According to GGA-PBEsol, LiNi2P2 in I4/mmm (under biaxial strain of +1.5% in the (001) plane) has a lowest optical-branch frequency at the BZ center (negative for an imaginary mode) of 150.9 cm^-1. At the GGA-PBEsol level, MnF3 in R-3c (on the lattice of CoF3) shows a magnetic moment per atom of 1.00 μB per atom. At the r²SCAN level, Pt2Zn2Si in P-3m1 shows a ΔH_f of -0.53 eV per atom. At the PBEsol on HSE06 bands+SOC level, ordered Mg0.5Zn0.5O in P4/mmm (+0.5% strain applied along the [110] axis) shows an isotropic average of the electron mobility at room temperature of 313.2 cm2/V·s, a μ_e along the stress axis at room temperature of 310.6 cm2/V·s and an average μ_e perpendicular to the stress direction at room temperature of 314.5 cm2/V·s. At the HSE level, Cu2InBS4 in I-4 shows a calculated band-gap energy of 2.48 eV. According to GGA-PBEsol, RbSnAs in P3m1 (remark: without LO-TO splitting) has a highest phonon wavenumber at q = 0 (without LO–TO splitting) of 207 cm^-1. At the QSGW level, RbMgAgTe2 in I-4m2 (+1% uniaxial strain along [001]) shows a calculated band-gap energy of 3.11 eV. At the HSE level, Ag2ZnSiO4 in Pc shows a lowest optical-branch frequency at the BZ center (negative for an imaginary mode) of 45.87 cm^-1. According to BEEF-vdW, NbNi6Sn in P4/mmm has a calculated band-gap energy of 0.00 eV. According to r²SCAN, ordered LuTe0.5S0.5 in R3m has a volume per atom of 23.0 Å3/atom. According to GGA-PBEsol, In3Al2NAs4 in R3m has a ΔH_f of -0.20 eV per atom. At the r²SCAN level, CrNi2Ag in P4/mmm (P = 2.5 GPa) shows a DOS within ~0.2 eV of E_F of 0.836 states/eV per atom and an average electron speed at the Fermi level of 3.413 10⁵ m/s. According to HSE, Ba4BiTe2Br in I4/mmm (on the lattice of Sr4BiTe2Br) has a mean nearest-neighbour distance of 3.333 Å and a mean Ba-site bond distance (CN = 6) of 3.348 Å. At the DD-r²SCANH level, Na2TaSBr5 in I4mm shows a calculated band-gap energy of 3.87 eV. According to r²SCAN, Ge2Si in Imm2 has a calculated E_g (direct) of 1.316 eV. According to HSE, Lu6CoRhNi4 in I4/mmm has a calculated band-gap energy of 0.00 eV.